Compound  Space group  Method  Remark  E_form [eV/atom]
rhombohedral Cs4P2Zn  R-3m  MACE-MPA-0+D3(BJ) (machine-learned potential)  -  -0.36
rhombohedral BBr2KMgO3Zn  R3  HSE  -  -2.15
trigonal As2Ni2Sr  P-3m1  r²SCAN  -  -0.65
PdIn2  I4/mcm  WC  -  -0.40
hexagonal HfLi2  P6/mmm  GGA-PBEsol  -  0.38
rhombohedral ordered Ga0.2Al0.8N  R3m  GGA-PBEsol  -  -1.32
cubic GePtS  P2_13  r²SCAN  -  -0.67
hexagonal ClHOSr  P6_3mc  GGA-PBEsol  -  -2.20
monoclinic MgPb2Se6Sn3  C2/m  r²SCAN  -  -0.65
rhombohedral AsGa7N2P4  R3m  SOGGA  doubtful: it includes the strain energy of another functional's geometry  -0.21
BaSrCa2Sb2O  I4mm  HSE  -  -1.78
rhombohedral AgAu2Ga  R-3m  HSE  -  -0.07
Mn3Ge4S3Se4  R3m  SevenNet-l3i5 (machine-learned potential)  not the ground state  -0.27
trigonal AlIn2P3  P3m1  PBEsol+D3(BJ)  -  -0.24
CaMg2P2  P-3m1  LDA  -  -1.02
orthorhombic Mo4TaW3  Pmmm  WC  doubtful: it includes the strain energy of another functional's geometry  -0.08